First-principles data

Task: estimate the PET-MAD corrected by r²SCAN, by classical dynamics result for Rb2Cu9S6 (P2) (remark: an upper limit).
Answer: base-10 logarithm of the tracer self-diffusion coefficient of copper at 600 K with no defects introduced (value or upper bound) -6.26 log₁₀ of cm²/s

Task: estimate the r²SCAN+rVV10 result for KLaBe4N4 (P4/nbm).
Answer: cell volume per atom 12.4 Å³/atom

Task: estimate the r2SCAN result for In2Ge2O7 (Fd-3m).
Answer: formation enthalpy -1.84 eV/atom

Task: estimate the r²SCAN+rVV10, averaged at 300 K result for LiGaSnO4 (P4122).
Answer: average hole effective mass 5.61 m_e

Task: estimate the VASP (PBEsol) result for GaP doped to 10^16.8 cm⁻³ with zinc and grown at 1000 °C with the anion chemical potential a fraction 0.8 of the way from the anion-poor to the anion-rich limit.
Answer: log10 of the hole concentration in cm⁻³ 16.77, log10 concentration at the solubility limit (at./cm³) 20.21 and dopant chemical potential relative to saturation -1.30 eV

Task: estimate the HSE06+D3 result for wurtsalt ZnZrN2.
Answer: formation enthalpy -1.10 eV/atom

Q: What does r²SCAN+rVV10 give for Ca3Pb2Bi2O12 (R-3)?
A: The net spin moment is 0.00 Bohr magnetons per atom.

Task: estimate the B3LYP-D3(BJ) energies with OrbMol vibrations in transition-state theory result for methylmethoxysilane at a temperature of 150 °C.
Answer: common logarithm of the selectivity for the oxide surface 4.57

Q: What does r2SCAN give for YTh3Ni8 (Fmmm)?
A: The cell volume per atom is 17.8 Å³/atom.

Task: estimate the r2SCAN result for PaIr2B2C (I4/mmm).
Answer: formation enthalpy -0.66 eV/atom

Task: estimate the DFT code (r²SCAN) result for BP, doped with 10^19.55 cm⁻³ Be, grown at 1100 °C with anion share 0.2.
Answer: log10 of the hole concentration in cm⁻³ 19.55, acceptor binding energy 0.0727 eV and dopant chemical potential relative to saturation 0.0453 eV

Q: What does HSE06 trap levels in a multiphonon trap-assisted tunnelling and Tsu-Esaki device model give for a gate stack of 2 nm HfO2 on 1.3 nm SiO2 with isolated Sn dopants in the HfO2?
A: The log₁₀ of the gate dielectric leakage in A/cm² is -2.94.

Q: What does r²SCAN+rVV10 give for PbIF (P4/nmm)?
A: The calculated density is 7.43 g/cm³, the energy relative to competing phases is -18 meV/atom and the cohesive energy is 3.50 eV/atom.

Q: What does our DFT code (PBEsol) give for AlN: AlN with 1 C and 2 O added, and 2 N removed, in charge state −2, structure aa39c0?
A: The energy relative to the initial configuration is -0.35 eV.

Task: estimate the VASP (PBEsol with hybrid band edges) result for CuGaSe2 containing 10^18.5 Li atoms/cm³, grown at 650 °C, anion richness 1 (0 = anion-poor, 1 = anion-rich) and copper share 0.75.
Answer: log10 of the hole concentration in cm⁻³ 17.71, acceptor binding energy 0.0408 eV, base-10 logarithm of the compensating charge per cubic centimeter 20.23 and dopant chemical potential relative to saturation -0.608 eV

Q: What does DD-r²SCANH with spin-orbit coupling give for Na3LiMo2O8 (C2/c)?
A: The smallest vertical gap relative to the band gap Eg, both from DD-r2SCANH is 0.00 eV.

Q: What does VASP (PBEsol) give for Zn-doped (10^20.7 cm⁻³) GaAs alloyed with 25% GaP and grown at 1000 °C with an anion share of 0.6?
A: The log10 concentration at the solubility limit (at./cm³) is 21.16.

Q: What does r²SCAN+rVV10 give for Tl2CdCl4 (Fd-3m)?
A: The formation enthalpy is -1.23 eV/atom.

Q: What does r2SCAN give for NbRhSb (Pnma)?
A: The net spin moment is 0.00 Bohr magnetons per atom.

Task: estimate the r2SCAN result for a H_i center in LuZrPd2 (P4/nmm).
Answer: single-atom hydrogen binding energy in the host 0.78 eV, V(host + one H atom) − V(host) 2.8 Å³ and change in total magnetic moment of the cell on adding one H atom 0.00 Bohr magnetons

Q: What does r2SCAN give for Sr2Cu2O5 (P4/mmm)?
A: The formation enthalpy is -1.71 eV/atom.

Q: What does VASP (r²SCAN) give for Hg-doped InP (1×10¹⁶ cm⁻³) under −0.08% strain?
A: The E_bind is 69.7 meV, the r_rms is 1.78 nm and the freeze-out temperature is 143 K.

Q: What does RPBE energies in a Boltzmann average over cells with 0 to 3 CO give for Pt/Co/Ru(0001) at 150 °C?
A: The CO surface coverage is 0.00 ML.

Task: estimate the r²SCAN+rVV10 result for a Li2BaI4(111) slab (Cccm).
Answer: E_surf 0.22 J/m²

Task: estimate the r2SCAN result for CsTh2ZrAs4 (R-3m).
Answer: formation enthalpy -1.26 eV/atom

Q: What does PBE0 give for CsOH (Pnma)?
A: The calculated minimum direct energy gap is 5.65 eV and the calculated density is 3.95 g/cm³.

Task: estimate the PBEsol result for the Rh electrode separated from the Si(110) substrate by 1 BeTe planes.
Answer: work of separation W_sep 2.16 J/m²

Q: What does r²SCAN+rVV10 give for the (001) surface of CsRu2As2 (I4/mmm)?
A: The work function is 1.16 eV.

Q: What does r2SCAN give for ZrIr4AuAl2 (P4/mmm)?
A: The calculated density is 15.50 g/cm³, the cohesive energy is 6.42 eV/atom and the DOS at EF is 0.297 per eV per atom.

Q: What does r2SCAN give for Li3Pd (Fm-3m)?
A: The formation enthalpy is -0.26 eV/atom.

Q: What does r2SCAN give for a CsTaNbS4(010) slab (Pmm2) (differently terminated)?
A: The E_surf is 0.61 J/m².

Task: estimate the r²SCAN+rVV10 result for PbMgCl6 (C2).
Answer: net spin moment 0.00 Bohr magnetons per atom